In2MnFeO6 (#187) | GGA-PBE (remark: doubtful) | density of states within about 0.4 eV of the Fermi energy: 0.210 states/eV per atom
HfZr2CN2 (#164), B_C, substituted fraction x = 1/4 | RPBE | density of states within about 0.4 eV of the Fermi energy: 0.269 states/eV per atom
TiNb2MnP2 (#31) | r²SCAN+rVV10 | density of states within about 0.4 eV of the Fermi energy: 0.446 states/eV per atom | spin polarisation in the vicinity of the Fermi level: 3.44 % | max. atomic spin moment m_s: 2.587 Bohr magnetons
tetragonal BaFe2As2 | vdW-DF-cx | density of states within about 0.4 eV of the Fermi energy: 0.806 states/eV per atom
AgAl3 (#65), neutral Vac_Al (next to 2 Ag and 10 Al), 32-atom host supercell | revPBE+D3(BJ) | density of states within about 0.4 eV of the Fermi energy: 0.366 states/eV per atom
VFe (#166) | GGA-PBE | density of states within about 0.4 eV of the Fermi energy: 1.240 states/eV per atom | spin polarisation in the vicinity of the Fermi level: 50.73 % | max. atomic spin moment m_s: 0.963 Bohr magnetons [measured: VFe (CsCl type, ordered, Pm-3m): ordered moment 1.14 μB (for Fe, approximate, derived from sublattice moments of 80% ordered sample)]
Hf3ZrSe7Te, two-dimensional structure | GGA-PBEsol (remark: doubtful) | density of states within about 0.4 eV of the Fermi energy: 0.134 states/eV per atom
NbW2MoS8 (#187), neutral S_W, 36-atom host supercell | rVV10 | density of states within about 0.4 eV of the Fermi energy: 0.298 states/eV per atom
A15 Mo3Si (Pm-3n) | LAK | density of states within about 0.4 eV of the Fermi energy: 0.462 states/eV per atom
ZrSc2Ru3P3 (Amm2) | WC | density of states within about 0.4 eV of the Fermi energy: 0.471 states/eV per atom
Zr2InN3 (#71) | GGA-PBE | density of states within about 0.4 eV of the Fermi energy: 0.332 states/eV per atom | unscreened plasma energy averaged over polarisation directions: 4.702 eV | mean ρ_0 × λ over crystal directions: 14.36 10⁻¹⁶ Ω m² | mixing energy relative to ZrN and InN in the Fm-3m structure: 169.1 meV per atom
TiPtSi2 (Pm), neutral Si-on-Pt antisite (next to 6 Si and 4 Ti), 32-atom cell | GGA-PBEsol | density of states within about 0.4 eV of the Fermi energy: 0.604 states/eV per atom
MoSiO4 (#65), F_O (next to 1 Si), with 25% fluorine | GGA-PBEsol | density of states within about 0.4 eV of the Fermi energy: 0.384 states/eV per atom
Sn3SiGe4 (#215) | r²SCAN | density of states within about 0.4 eV of the Fermi energy: 0.028 states/eV per atom
Nb2MoN3 (#187) | LAK | density of states within about 0.4 eV of the Fermi energy: 0.301 states/eV per atom
fcc Tc | GGA-PBEsol | density of states within about 0.4 eV of the Fermi energy: 1.073 states/eV per atom